| compound | method | remark | reaction energy for dissociation at 0 K [eV] |
|---|---|---|---|
| the gas-phase dissociation PBr2⁻ → PBr⁻ + Br | ωB97M-V//ωB97X-D3(BJ) | not checked against measurements | 3.20 |
| fragmentation of gas-phase ZnCl(NH2)⁺ to NH2⁺ and neutral ZnCl | ωB97M-V//ωB97X-D3(BJ) | not checked against measurements | 5.21 |
| anion dissociation (TiH4⁻ → TiH3⁻ + H, gas phase) | ωB97M-V//ωB97X-D3(BJ) | not checked against measurements | 2.84 |
| HfH3(SH)⁻(g) → HfH3⁻(g) + SH(g) | ωB97M-V//ωB97X-D3(BJ) | not checked against measurements; a ground state's spin is unsure | 4.65 |
| anion dissociation (RuS2⁻ → RuS⁻ + S, gas phase) | ωB97M-V//ωB97X-D3(BJ) | not checked against measurements; unsure, as CCSD(T) disagrees; a ground state's spin is unsure | 4.45 |
| gas-phase dissociation Ti(MeCp)I3⁺ (rearranged) → TiI3⁺ + MeCp | ωB97M-V//ωB97X-D3(BJ) | not checked against measurements | 3.48 |
| anion dissociation (OsF5⁻ → OsF4⁻ + F, gas phase) | ωB97M-V//ωB97X-D3(BJ) | not checked against measurements | 3.17 |
| CuCl(NH3)⁻(g) → CuCl⁻(g) + NH3(g) | ωB97M-V//ωB97X-D3(BJ) | not checked against measurements | 0.66 |
| gas-phase dissociation Zr(tBu)Cl3⁻ → ZrCl3⁻ + tBu | ωB97M-V//ωB97X-D3(BJ) | not checked against measurements; a ground state's spin is unsure | 2.43 |
| gas-phase dissociation AuMe(C2H4)⁻ → Au(C2H4)⁻ (as loosely held pieces) + CH3 | ωB97M-V//ωB97X-D3(BJ) | not checked against measurements; unsure, as CCSD(T) disagrees | 1.77 |
| anion dissociation (CFClI⁻ → CFI⁻ + Cl, gas phase) | ωB97M-V//ωB97X-D3(BJ) | not checked against measurements | 3.44 |
| the gas-phase dissociation AlHCl2⁺ → AlCl2⁺ + H | ωB97M-V//ωB97X-D3(BJ) | not checked against measurements | 0.22 |